Simulation summary

Calculations on near-interface Si_C in SiO2/4H-SiC (polar faces) (3.0 Å into the 4H-SiC from interface 2, the C face, (000-1), of 4H-SiC against SiO2, at a site bonded to 4 Si) with HSE06 (remark: one site in one model; a metastable level; this method missed its lab check) yield a vertical -1 → -2 trap level referenced to the VBM of 4H-SiC of 3.52 eV, an E_relax after vertical transition (-1 → -2) of 0.51 eV, a vertical -2 → -1 trap level referenced to the VBM of 4H-SiC of 2.47 eV, an E_relax after vertical transition (-2 → -1) of 0.54 eV and a ΔQ (-1/-2) of 2.2 amu^½ Å.